Computed values

* half-Heusler TaRhSn: r2SCAN largest thickness-shear coupling k² 2.4 %, highest transverse thin-film piezoelectric coefficient e31,f 0.79 C/m², max. energy harvesting FoM 2.6 GPa
* chalcopyrite ZnGeAs2 (space group I-42d): r2SCAN largest thickness-shear coupling k² 0.2 %, highest transverse thin-film piezoelectric coefficient e31,f 0.17 C/m², max. energy harvesting FoM 0.2 GPa
* BeGeAs₂ (space group #122): r2SCAN largest thickness-shear coupling k² 0.3 %, highest transverse thin-film piezoelectric coefficient e31,f 0.15 C/m², max. energy harvesting FoM 0.2 GPa
* SnNbMoO₆ (space group #102): r2SCAN+U and HSE06 largest thickness-shear coupling k² 1.6 %, highest transverse thin-film piezoelectric coefficient e31,f 0.61 C/m², max. energy harvesting FoM 2.2 GPa
* BaNdGaO4 (space group P212121): r2SCAN largest thickness-shear coupling k² 0.0 %, highest transverse thin-film piezoelectric coefficient e31,f 0.11 C/m², max. energy harvesting FoM 0.08 GPa
* Y₃NiAlS₇ (space group #173): r2SCAN and HSE06 largest thickness-shear coupling k² 2.4 %, highest transverse thin-film piezoelectric coefficient e31,f 0.41 C/m², max. energy harvesting FoM 1.3 GPa
* CuNi₂TeO₆ (space group #1): r2SCAN+U and HSE06 largest thickness-shear coupling k² 6.5 %, highest transverse thin-film piezoelectric coefficient e31,f 0.81 C/m², max. energy harvesting FoM 6.4 GPa
* AgZn₂InTe₄ (space group #121): r2SCAN+rVV10 and r2SCAN largest thickness-shear coupling k² 0.0 %, highest transverse thin-film piezoelectric coefficient e31,f 0.01 C/m², max. energy harvesting FoM 0 GPa
* CoGaCrO₄ (space group #91): r2SCAN+U and HSE06 largest thickness-shear coupling k² 0.0 %, highest transverse thin-film piezoelectric coefficient e31,f 0.00 C/m², max. energy harvesting FoM 0 GPa
* germanium ditelluride (GeTe₂) (space group #122): r2SCAN+rVV10 and r2SCAN largest thickness-shear coupling k² 0.4 %, highest transverse thin-film piezoelectric coefficient e31,f 0.15 C/m², max. energy harvesting FoM 0.2 GPa
* Be₄TeO₇ (space group #216): r2SCAN largest thickness-shear coupling k² 0.0 %, highest transverse thin-film piezoelectric coefficient e31,f 0.00 C/m², max. energy harvesting FoM 0 GPa
* zinc chloroborate (Zn₃B₇O₁₃Cl) (space group #161): r2SCAN largest thickness-shear coupling k² 1.9 %, highest transverse thin-film piezoelectric coefficient e31,f 0.49 C/m², max. energy harvesting FoM 3.2 GPa
* InAlVF₆ (space group #149): r2SCAN+U and HSE06 largest thickness-shear coupling k² 1.2 %, highest transverse thin-film piezoelectric coefficient e31,f 0.19 C/m², max. energy harvesting FoM 0.55 GPa
* CaLaAsSe (space group R3m): r2SCAN+rVV10 and r2SCAN largest thickness-shear coupling k² 0.2 %, highest transverse thin-film piezoelectric coefficient e31,f 0.11 C/m², max. energy harvesting FoM 0.08 GPa
* WO(PO₄) (space group #19): r2SCAN+U and HSE06 largest thickness-shear coupling k² 1.3 %, highest transverse thin-film piezoelectric coefficient e31,f 0.27 C/m², max. energy harvesting FoM 0.8 GPa
* Ba₅(BO₃)₃Cl (space group #20): r2SCAN largest thickness-shear coupling k² 1.1 %, highest transverse thin-film piezoelectric coefficient e31,f 0.29 C/m², max. energy harvesting FoM 0.84 GPa
* SiBPN₄ (space group #146): r2SCAN largest thickness-shear coupling k² 0.3 %, highest transverse thin-film piezoelectric coefficient e31,f 0.24 C/m², max. energy harvesting FoM 1.0 GPa
* ordered Mg₀.₂₅Cd₀.₇₅Te (space group #121): r2SCAN+rVV10 and r2SCAN largest thickness-shear coupling k² 0.7 %, highest transverse thin-film piezoelectric coefficient e31,f 0.12 C/m², max. energy harvesting FoM 0.2 GPa
* Na₄SnO₃ (space group #9): r2SCAN largest thickness-shear coupling k² 4.2 %, highest transverse thin-film piezoelectric coefficient e31,f 0.29 C/m², max. energy harvesting FoM 1.1 GPa
* kesterite CZGSe: r2SCAN largest thickness-shear coupling k² 0.0 %, highest transverse thin-film piezoelectric coefficient e31,f 0.07 C/m², max. energy harvesting FoM 0 GPa
* MgTi₂VO₆ (space group #146): r2SCAN+U and HSE06 largest thickness-shear coupling k² 23.5 %, highest transverse thin-film piezoelectric coefficient e31,f 2.17 C/m², max. energy harvesting FoM 17.8 GPa
* InAlS₃ (space group #36): r2SCAN+rVV10 and r2SCAN largest thickness-shear coupling k² 11.6 %, highest transverse thin-film piezoelectric coefficient e31,f 0.94 C/m², max. energy harvesting FoM 7.4 GPa
* Ca₂WO₅ (space group #5): r2SCAN largest thickness-shear coupling k² 11.4 %, highest transverse thin-film piezoelectric coefficient e31,f 0.89 C/m², max. energy harvesting FoM 11.1 GPa
* CaLaAl₃O₇ (space group #4): r2SCAN largest thickness-shear coupling k² 6.6 %, highest transverse thin-film piezoelectric coefficient e31,f 0.90 C/m², max. energy harvesting FoM 6.9 GPa